Simulation summary

Sc<sub>2</sub>ZrTe<sub>5</sub> (C2/m), spin-paired calculation by r²SCAN+rVV10 => average volume per atom 31 Å³/atom
Ni3Cu (P63/mmc) by DFT-r2SCAN => shear modulus of elasticity 83 GPa, E-modulus 219 GPa
Ti<sub>3</sub>VO<sub>8</sub> (C222) by r²SCAN+U => enthalpy of formation -3.0 eV/atom
Co<sub>3</sub>Ni<sub>4</sub>Pt (P4/mmm) by DFT-r2SCAN => density 11.09 g/cm3, signed distance to the hull of all other phases (positive above) 35 meV per atom, cohesive energy E<sub>c</sub> 4.84 eV/atom, N(E<sub>F</sub>) 0.75 per eV per atom
La3Fe4Sn13 (Pm-3n) by DFT-r2SCAN => highest magnetic moment on any atom 2.43 μB, magnetization 0.00 T, abs(P(E<sub>F</sub>)) 0.00 %, ferromagnetic stabilization energy relative to the lowest competing magnetic order -32 meV per magnetic atom
SrW<sub>5</sub>Si<sub>3</sub> (Pmma) by DFT-r2SCAN => density 11.28 g/cm3, signed distance to the hull of all other phases (positive above) 57 meV per atom, cohesive energy E<sub>c</sub> 6.35 eV/atom, N(E<sub>F</sub>) 0.34 per eV per atom
ordered Rb<sub>0.75</sub>Li<sub>0.25</sub>O<sub>2</sub> (I4/mmm) by DFT-r2SCAN => density 3.11 g/cm3, signed distance to the hull of all other phases (positive above) 34 meV per atom, cohesive energy E<sub>c</sub> 3.12 eV/atom
BeSi(AsO<sub>4</sub>)<sub>2</sub> (P-4) by DFT-HSE06 => theoretical bandgap energy 6.3 eV